Simulation summary

## hexagonal Ru (P6_3/mmc, #194), substitutional Si solute on the Ru site at the core of a basal-slip ⟨a⟩ edge dislocation, b = 1/3⟨11-20⟩, line direction ⟨1-100⟩, slip plane (0001), one defect per 9.3 Å of dislocation line
DFT-PBEsol results
Si nearest-neighbour distance in bulk: 2.63 Å
net charge on the silicon atom from Löwdin population analysis, in the bulk: -0.25 e

## hexagonal GaN (P6_3mc, #186), silicon on the gallium sublattice at a threading edge dislocation with b = 1/3⟨11-20⟩, Burgers vector 1/3⟨11-20⟩, line along [0001], glide plane (1-100), core structure: 8 ring, one defect per 10.4 Å of line
DFT-r2SCAN results
nearest-neighbor distance of Si in bulk, q = +1: 1.78 Å
q_Löwdin(Si), bulk, defect charge +1: 1.46 e

## GaAs (F-43m), Si on Ga's site at the Ga core of the 90° Shockley partial, Burgers vector 1/6⟨112⟩, line along ⟨110⟩, glide plane (111), core structure: glide set, with the double-period reconstruction, one defect per 16.0 Å of line
DFT-r2SCAN results
nearest-neighbor distance of Si in bulk, q = +1: 2.4 Å
q_Löwdin(Si), bulk, defect charge +1: 0.38 e

## cubic Nb (Im-3m, #229), substitutional Si (Nb site) at the 1/2⟨111⟩ dislocation of edge character, b = 1/2⟨111⟩, ξ ∥ ⟨112⟩, (110) glide plane, defect repeated periodically every 8.0 Å along the line
DFT-PBEsol results
shortest interatomic distance to Si at the core: 2.55 Å
Löwdin charge on Si at the dislocation core: -0.32 e
separation between the most favourable binding site and the centre of the dislocation core: 2.1 Å
excess Voronoi cell volume at its preferred segregation site in the solute-free core: -3.1 %

## hexagonal AlN (P6_3mc, #186), substitutional Si on the Al site at a pure-screw threading dislocation (b = c), Burgers vector b = [0001], ξ ∥ [0001], most stable core structure found, defect spacing of 10.0 Å along the dislocation line
DFT-r2SCAN results
nearest-neighbor distance of Si in bulk, q = +1: 1.77 Å
q_Löwdin(Si), bulk, defect charge +1: 1.47 e

## Cu (Fm-3m), Si on Cu's site at the 1/2⟨110⟩ 60° dislocation, Burgers vector 1/2⟨110⟩, line along ⟨110⟩, glide plane (111), one defect per 7.6 Å of line
DFT-PBEsol results
shortest interatomic distance to Si at the core: 2.38 Å
Löwdin charge on Si at the dislocation core: -1.06 e
separation between the most favourable binding site and the centre of the dislocation core: 3.5 Å
excess Voronoi cell volume at its preferred segregation site in the solute-free core: -2.9 %